Calculated properties

Calculations on *CH$_{3}$C(CH$_{3}$)NH → *CH$_{3}$C(CH$_{3}$)N + *H over Mo(111) with RPBE//rev-vdW-DF2 (remark: not checked against measurements) yield a ΔE of reaction with adsorbates at infinite separation of -0.35 eV. With LDA, we obtain for anatase TiO$_{2}$:In,Sb (2 In and 2 Sb at Ti sites, 8-formula-unit cell) (lowest in energy of the arrangements tried, relaxed to σ$_{ij}$ = 0, P2221 space group, ideal anatase frame with a ≤ b, one domain, fixed-strain response at 0 K) (remark: the same calculation in r2SCAN+rVV10 missed its lab check) a large-signal permittivity along b over ±1 MV/cm of 19.5, a ΔP$_{b}$ from 0 to 1 MV/cm (E ∥ b) of 1.64 μC cm⁻² and a volumetric capacitive energy density at 1 MV cm⁻¹ along b of 0.82 J/cm³. Calculations on a Zn atom (bonded to 5 O and 1 H; to 5 O without the defect; 2.04 Å from the defect) at interstitial H (charge -1; as H on metal; nearest metals Zn at 1.6 Å, Zn at 2.0 Å, Zn at 2.6 Å, Ga at 3.1 Å and Ga at 3.2 Å) in amorphous InGaZnO4 of low density (5.53 g/cm³) with r2SCAN (remark: such values missed their lab check; a learned potential made the glass; usually not the lowest form at this charge) yield a ⁶⁷Zn quadrupole coupling constant (C_Q) of 15.5 MHz and a η (EFG) of 0.59. Calculations on a freestanding (001)-oriented brookite (Pbca) TiO$_{2}$ film 6 cation layers thick (planes indexed using lattice constants 9.2, 5.4, 5.1 Å, after adsorption of 2 HF on each face of the 50 Å² cell) with r2SCAN+rVV10 (remark: not checked against measurements) yield a surface relaxation of the metal-layer spacing d_1,2 compared with the bulk crystal (first layer outermost, mean of both surfaces) of 0.4 %, a surface relaxation of the metal-layer spacing d_2,3 compared with the bulk crystal (first layer outermost, mean of both surfaces) of 0.2 % and a surface relaxation of the metal-layer spacing d_3,4 compared with the bulk crystal (first layer outermost, mean of both surfaces) of -0.4 %. Calculations on the reaction Ru(acac)2(CO)2 → Ru(acac)2(CO)* + CO (Ru(acac)2(CO)2 = bis(acetylacetonato)dicarbonylruthenium) at a full inhibitor layer of (dimethylamino)trimethylsilane (bound by SiMe3(NMe2) + H* → SiC3H9* + C2H7N; 2.8 per nm²) on amorphous SiO$_{2}$ surface with an OH density of 4.1 nm⁻² (1.45 nm² surface unit cell, gas-phase pressure of 10 Pa) with transition-state theory on HSE06-D3(BJ)//r2SCAN+rVV10 (remark: not checked against measurements; a higher saddle may lie on the way; from a constrained structure, not a true saddle; one patch of a glass that a learned potential made; the slab has a lower form; with estimated vibrations) yield an Arrhenius activation energy of the reaction from the adsorbed state at 250 °C of 3.06 eV, a decadic logarithm of the rate coefficient in s⁻¹ for reaction out of the adsorbed state at 250 °C of -18.4, a log10 of the reverse rate constant in s⁻¹ at 250 °C of 10.7 and a log10 of the reactive sticking probability at 250 °C of -29.6. Calculations on substrate-free 1L 2H-WSe$_{2}$ with one Pt adatom with rev-vdW-DF2 (remark: not checked against measurements) yield a binding energy of the free neutral atom to the sheet (positive if bound) of 2.69 eV. With binary-encounter-Bethe (BEB) theory on Hartree-Fock orbitals with an ωB97M-V threshold, we obtain for gaseous SiOI2 (name: diiodooxosilicon) (remark: not checked against measurements) a total cross section for ionization by electron impact at 100 eV of 12.3 Å², a total cross section for ionization by electron impact at 200 eV of 9.34 Å², a total cross section for ionization by electron impact at 500 eV of 5.29 Å² and a total cross section for ionization by electron impact at 1000 eV of 3.16 Å². With HSE06 + Boltzmann transport with a constant relaxation time, we obtain for PdZr$_{2}$Sb$_{3}$ (P$\bar{4}$m2, tetragonal) (geometry optimized at the r²SCAN level) (remark: the same calculation in r2SCAN missed its lab check on Hall coefficients for a constant mean free path; a component's sign depends on the scattering that is assumed; so anisotropic that a polycrystal's value can lie far from the mean) an ordinary R$_{H}$ at 295 K (H ∥ a, low-field limit, negative if electron-like) of 8.22 ×10⁻¹⁰ m³/C, an initial slope dρ_H/dB of the ordinary Hall resistivity at 295 K for B ∥ c (negative if electron-like) of -0.330 ×10⁻¹⁰ m³/C and a direction-averaged ordinary low-field Hall coefficient R$_{H}$ at 295 K (negative for electrons) of 5.37 ×10⁻¹⁰ m³/C. With r2SCAN+rVV10 + spin-orbit coupling, we obtain for Al on Hf's site in free-standing monolayer 1T-HfS2 (remark: such values missed their lab check) an ε(2+/1+) − E$_{v}$ of -0.75 eV, an E$_{c}$ − ε(2+/1+) of 2.31 eV, an ε(+2/+1) vs. vacuum of -7.39 eV, an ε(1+/1−) − E$_{v}$ of -0.06 eV, an E$_{c}$ − ε(1+/1−) of 1.62 eV and an ε(+1/-1) vs. vacuum of -6.70 eV. Calculations on *CH$_{3}$C(CH$_{3}$)O → *CH$_{3}$C(CH$_{2}$)O + *H over Ru(0001) with optB88-vdW//rev-vdW-DF2 (remark: the same calculation in rev-vdW-DF2 missed its lab check) yield an activation energy from the adsorbed reactant of 0.41 eV and a transition-state energy relative to the gas-phase reactant of -0.67 eV. With rev-vdW-DF2, we obtain for Al(N(CH3)3) adsorbed on Al-terminated RuAl(100) a shortest Al-Al bond length at the adsorbate/surface interface of 2.70 Å, an internal Al-N bond length of the adsorbate of 2.23 Å and an internal C-N bond length of the adsorbate of 1.47 Å. With ωB97M-V//r2SCAN+rVV10 with a CCSD(T) cluster correction, we obtain for the reaction H2(g) + F* → H* + HF(g) (exchange with a surface group; the two bonds swap partners) at a surface Si atom on (2×1) phase of F-covered Si(001) (2.36 nm² slab cell) (remark: not checked against measurements) a barrier height referenced to the adsorbed state of 2.31 eV, an E$_{TS}$ relative to separated reactants of 2.23 eV, a ΔE‡_rev (adsorbed products) of 1.79 eV and an E$_{a}$,overall incl. desorption (largest energy increase from any state to a later one) of 2.31 eV. Calculations on MoO2Br2 adsorbed on amorphous Al$_{2}$O$_{3}$ surface with an OH density of 7.2 nm⁻² (lateral cell area: 1.11 nm²) with transition-state theory on ωB97M-V//r2SCAN+rVV10 (remark: not checked against measurements; includes a surface proton's move; one patch of a glass that a learned potential made; the slab has a lower form) yield an Arrhenius E$_{des}$ for intact molecular desorption at 250 °C of 1.66 eV, a 150 °C rate constant for desorption as the intact molecule, as log10(k/s⁻¹) of -1.4, a 250 °C rate constant for desorption as the intact molecule, as log10(k/s⁻¹) of 2.4, a 350 °C rate constant for desorption as the intact molecule, as log10(k/s⁻¹) of 4.9 and a 450 °C rate constant for desorption as the intact molecule, as log10(k/s⁻¹) of 6.7. With RPBE//r2SCAN+rVV10, we obtain for the etch step *CuBr + *Br → CuBr2(g) (the Cu is an adatom, and takes Br from the terrace) on Cu(111) with 1.1×10¹⁴ Br/cm² on its terrace (lateral cell area of 0.88 nm²) (remark: not checked against measurements) a reaction energy to the adsorbed products, before desorption of -0.14 eV. Calculations on wurtzite Al0.75Sc0.25N with Hf on 12.5% of the cation sites and compensating vacancies on 4.17% of the cation sites (stress-free, one quasi-random Al28Sc12Hf6N48 cell, uniform polarization reversal through the layered hexagonal structure) with r2SCAN+rVV10 yield an average relative displacement of anions and cations on polarization reversal of 0.854 Å and a path-averaged effective charge of an anion of -3.04 e. Calculations on Si on Hf's site in HfZrO4 (Pc) (polar orthorhombic phase, Hf and Zr in alternate (001) planes, charge -1, spin 1/2, about C1 symmetry, nucleus: O with 2 Zr at 2.08 to 2.13 Å and 1 Hf at 2.15 Å, 2.64 Å from the atom with the most spin) with PBEsol on HSE06 geometries yield a ¹⁷O isotropic hyperfine coupling constant of -41.3 MHz, an anisotropic part b of the ¹⁷O hyperfine interaction (A∥ = a$_{iso}$ + 2b) of -3.85 MHz, a ¹⁷O C$_{Q}$ of -0.85 MHz and a spin density integrated over the atom's Voronoi cell of 0.047 electrons.